{"formula": "the reaction Ni(CO)4(g) + 2 SiH2I2(g) → NiSi2(s) + 4 CO(g) + 2 H2(g) + 2 I2(g)", "xc": "ωB97M-V with measured sublimation enthalpies and rev-vdW-DF2's formation energy of the solid", "remark": "this method missed its lab check", "reaction enthalpy ΔH at T = 298 K [eV]": 2.33}
{"formula": "HfZrO4", "sg": "Pc", "case": "carbon-silicon pair (CO–SiHf), ordered alloy, lowest-energy configuration for each charge state", "xc": "HSE", "remark": "it may have changed its form; not checked against measurements", "formation enthalpy change of the defect in charge state +2 with +2% equibiaxial strain in the (001) plane, Fermi energy at the valence-band edge [meV]": -84}
{"formula": "amorphous In-Ga-Zn-O (In:Ga:Zn = 1:4:1)", "case": "O atom (bonded to 2 In and 2 Ga; to 2 In and 1 Ga without the defect; 3.16 Å from the defect) at an O vacancy holding two H (charge +2; as one H on metal and a hydroxyl; the missing O was bonded to 3 Ga; nearest metals Ga at 1.8 Å, Ga at 2.4 Å, Ga at 2.8 Å, Ga at 2.9 Å and Ga at 3.1 Å)", "xc": "r²SCAN", "remark": "such values missed their lab check; a learned potential made the glass", "C_Q(¹⁷O) [MHz]": 4.29, "quadrupole asymmetry parameter η": 0.17}
{"formula": "hydroxylated monoclinic HfO2(-111) surface (2.3 terminal OH/nm², 2.3 bridging OH/nm²)", "case": "surface Hf atom (bonded to 6 O, and to N of the adsorbate; 1.5 Å below the adsorbate-free surface's top heavy atom) beside intact adsorbed ZrCp(NMe2)3, adsorbate coverage of 0.76 per nm²", "xc": "PBEsol ΔSCF on r2SCAN+rVV10 geometries", "remark": "its lab check passed, but had no case like this; its calibration, in a metal, may not carry over; less sure for a transition metal in a compound", "Hf 4f7/2 XPS binding energy referred to the vacuum level of the surface before adsorption and calibrated to a single measured peak [eV]": 21.05}
{"formula": "H-terminated Si(001)-(2×1) with a subsurface Ge neighbour (one atom, just below the reaction site)", "case": "reaction GeH4(g) + H* → GeH3* + H2(g) (exchange with a surface group; the molecule's Ge atom gives one of its own H atoms to the leaving group, and takes the surface's) at a surface Si atom, 2.36 nm² supercell", "xc": "ωB97M-V//r2SCAN+rVV10 with a CCSD(T) cluster correction", "remark": "not checked against measurements", "energy of adsorption before reaction, with negative values for bound states [eV]": -0.26, "reaction energy with both reactants and products at infinite separation [eV]": -0.29, "product-complex energy relative to the separated reactants (products adsorbed, not yet desorbed) [eV]": -0.36, "desorption energy E_des (gaseous product) [eV]": 0.07}
{"formula": "BPSG with an atomic ratio B:P:Si = 3:2:14 (modeled as Si28B6P4O75)", "case": "reaction Si-O + NH3 → Si-NH2 + H-O of one molecule with one Si-O bond, at the TS for cleavage of one typical Si–O bond (length 1.64 Å, Si–O–Si angle 128°, Si center bound to 4 O, departing O to 2 Si)", "xc": "r2SCAN+rVV10", "remark": "the glass is a bond-switching model", "Bader effective charge of the Si being attacked [e]": 3.22, "partial charge (Bader) on the leaving O [e]": -1.51, "Bader charge of the molecule-derived N [e]": -1.58, "partial charge (Bader) on the transferred H [e]": 0.63}
{"formula": "hydroxylated (0001) slab of wurtzite ZnO (bridging OH: 5.6 nm⁻²)", "case": "surface O atom (bonded to H and 2 Zn; donating an H bond to O; 0.1 Å above the adsorbate-free surface's top heavy atom) beside the adsorbed product of the step O-H* + Hf(NMe2)4 → O-Hf(NMe2)3* + HNMe2, adsorbate coverage of 0.92 per nm²", "xc": "r2SCAN+rVV10", "remark": "the slab has an unscreened polarization field; the product may have lower forms", "internuclear distance of the oxygen-hydrogen bond [Å]": 0.98, "d_min(O–Zn) [Å]": 2.03, "largest bond length d(O–Zn) [Å]": 2.05, "d(H···O) of the donated H-bond [Å]": 1.97}
{"formula": "the aqueous reaction HF + Si(NH2)3(OSiH3) → SiF(NH2)3 + SiH3(OH)", "case": "undissociated molecules at 1 mol/L in pure water, no explicit solvent", "xc": "PBE0-D3(BJ)/SMD//B3LYP-D4", "remark": "checked against only a few measurements; the continuum hydrates HF too weakly", "Δ_rG(25 °C) [kJ mol⁻¹]": -36.9}
{"formula": "F atom adsorbed on the clean Ni(111) surface", "case": "1.20 adsorbates per nm²", "xc": "vdW-DF2", "shortest F-Ni bond length between adsorbate and surface [Å]": 2.09}
{"formula": "alpha-Al2O3", "sg": "R-3c", "case": "Rh on Al's site, net spin 2 μB at charge +2 and 1 μB at charge +1", "xc": "HSE", "remark": "such values missed their lab check", "spectral width of the emission at T = 0 K (e⁻ capture, initial q = +2) [eV]": 0.68}
{"formula": "4H-SiC", "case": "nickel interstitial (Ni_i)", "xc": "DD-RSH-CAM", "remark": "a lower state may be missing; this method missed its lab check on levels", "zero-phonon line for electron capture in charge state +1 [eV]": 1.67, "reorganization energy for electron capture by the q = +1 defect [eV]": 0.40, "mean energy of the phonons coupled to electron capture by a center of charge +1 [meV]": 85, "lower bound on the HR factor for electron capture at charge +1": 4.7, "classical barrier for electron capture by multiphonon emission at a center of charge +1 [eV]": 1.01, "emission peak energy for radiative electron capture in charge state +1 [eV]": 1.27}
{"formula": "HfF4(100) with one added HfF4 unit", "case": "reaction Hf* + 4 F* + 3 HCl(g) → HfFCl3(g) + 3 HF(g) at the added Hf atom (originally bonded to 6 F), 1.52 nm² cell", "xc": "r2SCAN+rVV10", "remark": "this method missed its lab check on which materials etch", "overall reaction energy per atom removed [eV]": 2.68}
{"formula": "Sc4NCl6", "sg": "Pbam", "case": "relaxed using the r2SCAN functional, c the shortest axis and b the longest", "xc": "HSE", "ρ₀λ product along a (constant mean free path approximation) [×10⁻¹⁶ Ω m²]": 843, "ρ₀λ product along b (constant mean free path approximation) [×10⁻¹⁶ Ω m²]": 843, "c-axis ρ₀λ figure of merit in the constant-mean-free-path approximation [×10⁻¹⁶ Ω m²]": 16.1, "ρ_0λ from the directionally averaged conductivity in the constant-mean-free-path approximation [×10⁻¹⁶ Ω m²]": 46.5}
{"formula": "dissociation of adsorbed CH3OH into adsorbed CH2OH and H on Rh(111)", "xc": "r2SCAN+rVV10//rev-vdW-DF2", "remark": "the same calculation in rev-vdW-DF2 missed its lab check; the slab's lower magnetic state isn't used", "activation energy from the adsorbed reactant [eV]": 0.65, "E_a,app (from the gas-phase reactant) [eV]": -0.18}
{"formula": "Fe substitutional at the W site of freestanding single-layer 2H-WSe2", "xc": "HSE", "remark": "a hybrid suits the metal reservoir poorly; not checked against measurements", "E_form (neutral) relative to body-centered cubic Fe and W [eV]": 2.67}
{"formula": "amorphous SiO2 with 4.1 OH/nm²", "case": "butanal adsorbed, surface cell area 1.45 nm²", "xc": "ωB97M-V//r2SCAN+rVV10", "remark": "not checked against measurements; one patch of a glass that a learned potential made; the slab has a lower form", "adsorption energy for molecular (undissociated) adsorption, negative if favorable [eV]": -1.19}
{"formula": "gas-phase dissociative ionization e⁻ + SiH3(StBu) → SiH3 + StBu⁺ (rearranged) + 2 e⁻", "xc": "CCSD(T)//ωB97X-D3(BJ)", "remark": "not checked against measurements", "thermodynamic threshold (T = 0 K) [eV]": 10.05}
{"formula": "amorphous In-Zn oxide (In:Zn = 1:2)", "case": "metal with a share of the trapped electrons at interstitial H (charge -1; with two electrons trapped on metals)", "xc": "r2SCAN ΔSCF", "remark": "not checked against measurements; a learned potential made the glass; without the cell's charged background, about 0.2 eV higher per unit of positive charge; most sites may ionize in a larger cell; some sites include a lasting rearrangement of the glass; most sites are probably less stable than at charge +1", "In 3d XPS binding-energy shift from the element's average in the defect-free film (mean over 9 In-occupied sites) [eV]": -0.20, "ΔE_B(In 3d) relative to the In average in the defect-free film (minimum of 9 In sites) [eV]": -0.53, "In 3d chemical shift with respect to the average In 3d binding energy in the defect-free film, highest of 9 sites where that atom is indium [eV]": 0.26}
{"formula": "the gas-phase silylation MoOCl4 + Si2Cl6 → MoO(SiCl3)Cl3 + SiCl4", "xc": "PBE0-D3(BJ)//ωB97X-D3(BJ)", "remark": "not checked against measurements", "enthalpy of the singlet transition state relative to the separated reactants at 298 K [kJ mol⁻¹]": 176.9}
{"formula": "polar orthorhombic (Pca21) HfO2 with Y on 12.5% of the cation sites and Ta on 12.5% of the cation sites", "case": "relaxed lattice parameters and positions (zero stress), one Hf24Y4Ta4O64 SQS, no configurational averaging", "xc": "r2SCAN+rVV10", "remark": "not checked against measurements", "Hill bulk modulus, B_H [GPa]": 213, "shear modulus (Voigt–Reuss–Hill average) [GPa]": 112}
{"formula": "bare (010) face of beta-phase Ga2O3", "case": "reaction Ga* + TiCl4(g) → [1 Ti in Ga's place, with 1 Cl adsorbed]* + GaCl3(g) at a top Ga atom (originally bonded to 3 O), 1.37 nm² supercell", "xc": "ωB97M-V//r2SCAN+rVV10", "remark": "not checked against measurements; the surface is metastable, as it has a lower form", "conversion energy ΔE_conv [eV]": -2.28}
{"formula": "single substitutional Ag impurity in the surface plane of Cu(110)", "xc": "rev-vdW-DF2", "remark": "this method missed its lab check on pure metals", "substitution energy of Ag for Cu relative to bulk Ag and bulk Cu [eV]": -0.17, "segregation energy relative to the equivalent site 3.7 Å below the surface (negative if this site is favored) [eV]": -0.58}
{"formula": "bare Ru(0001)", "case": "O atom (in CO; bonded to C) of the adsorbed product of the step Ni(CO)4 → Ni(CO)3* + CO*, coverage 0.99 per nm²", "xc": "r2SCAN ΔSCF on r2SCAN+rVV10 geometries", "remark": "not checked against measurements; the product may have lower forms", "O 1s binding energy shift relative to O bonded to C in gas-phase Ni(CO)4 (work function of the adsorbate-free surface added) [eV]": -3.56, "initial-state part of BE(O 1s) + Φ(adsorbate-free surface) − BE(1s of C-bonded O in Ni(CO)4 gas) [eV]": -0.73, "electronic relaxation part of the work-function-corrected oxygen 1s XPS shift vs. O attached to C in Ni(CO)4 vapour (Φ of the adsorbate-free surface added) [eV]": -2.83}
{"formula": "gas-phase reaction BCl(OH)2 → B(OH)2 + Cl", "xc": "CCSD(T)//PBE0-D3(BJ)", "remark": "not checked against measurements", "enthalpy of bond dissociation at 298 K [kJ mol⁻¹]": 503.5}
{"formula": "bare Si(100), with buckled dimers (p(2×2))", "case": "C atom (bonded to O and Co; one of 2 alike) of intact adsorbed Co(CO)3(NO), coverage 0.85 per nm²", "xc": "r2SCAN ΔSCF on r2SCAN+rVV10 geometries", "remark": "not checked against measurements", "initial-state part of the C 1s shift (relative to C bonded to O and Co in gaseous Co(CO)3(NO)) [eV]": 0.10}
{"formula": "free-standing ZrO2 slab (parent phase: tetragonal P42/nmc, orientation: (100), cation layers: 8)", "case": "reference cell for hkl: 3.6 × 3.6 × 5.2 Å, O → NH substitutions per face: 1 per 37 Å²", "xc": "r2SCAN+rVV10", "remark": "not checked against measurements; it may have no barrier to the lower form; only metastable", "vertical distance from cation layer 1 to cation layer 2, counted from the surface and averaged over the upper and lower faces [Å]": 1.512, "vertical distance from cation layer 2 to cation layer 3, counted from the surface and averaged over the upper and lower faces [Å]": 1.897, "vertical distance from cation layer 3 to cation layer 4, counted from the surface and averaged over the upper and lower faces [Å]": 1.796, "vertical distance from cation layer 4 to cation layer 5, counted from the surface and averaged over the upper and lower faces [Å]": 1.790}
{"formula": "arsenic-substituted GaN in the wurtzite structure at an anion-site concentration of 8.33%", "case": "Ga48N44As4 supercell, cell shape and volume relaxed to zero stress", "xc": "r2SCAN+rVV10", "cell volume normalized per cation site [Å3]": 24.04, "c/a": 1.629, "mean wurtzite u value": 0.3766}
{"formula": "an isolated pair of neutral Mg and Hg atoms", "case": "lowest electronic state found, head-on collision, by centre-of-mass energy", "xc": "scalar-relativistic LDA", "remark": "not checked against measurements", "distance of closest approach at 1000 eV [Å]": 0.559, "distance of closest approach at 3000 eV [Å]": 0.3872}
{"formula": "MoP", "sg": "P-6m2", "case": "unsupported (11-20) film with a thickness of 1.78 nm, made, [0001] transport, 11 ML slab, 300 K", "xc": "PBEsol on rescaled r2SCAN geometries", "remark": "not checked against measurements; functionals differ widely on its moments", "ballistic conductance normalised to width [G₀/nm]": 12.1, "Sharvin conductance per unit area [×10¹⁵ S/m²]": 0.531, "specific ballistic conductance (G/A) divided by its bulk value": 0.701, "conductivity relative to bulk at the same constant relaxation time": 0.306}
{"formula": "a-Ga-Zn-O (cation ratio Ga:Zn = 1:5)", "case": "hydroxyl's O at interstitial H (charge +1)", "xc": "LAK ΔSCF on r2SCAN geometries", "remark": "a learned potential made the glass; without the cell's charged background, about 0.2 eV higher per unit of positive charge; some sites include a lasting rearrangement of the glass", "mean shift in O 1s core-electron binding energy (ΔCEBE) across 8 sites, measured from the oxygen average in the defect-free film [eV]": 1.70, "O 1s binding energy minus its mean over O atoms in the defect-free film, lowest of 8 sites [eV]": 1.20, "O 1s core-level binding energy shift relative to the O average in the defect-free film (maximum over 8 sites) [eV]": 2.20}
{"formula": "gaseous Zr(OEt)3", "case": "name: triethoxozirconium", "xc": "ωB97M-V//ωB97X-D3(BJ)", "Zr 4d AO contribution to the excess-electron MO (optimized anion) [%]": 48, "Zr 5s AO contribution to the excess-electron MO (optimized anion) [%]": 44, "contribution from outside the free atoms' occupied shells to the extra electron's orbital in the optimised anion [%]": 6, "excess-electron orbital RMS radius (optimised anion) [Å]": 2.5}
{"formula": "β-Si3N4(0001) with NH2 and NH coverages of 6.0 and 6.0 nm⁻²", "case": "band of the umbrella of CH3 bonded to Si (2 modes per cell) at the reacting site after the step N-H* + SiMe3(NMe2) → N-SiMe2(NMe2)* + CH4, 1.5 nm² surface cell", "xc": "r2SCAN+rVV10", "remark": "the product may have lower forms", "proportion of the band due to the named motion [%]": 80}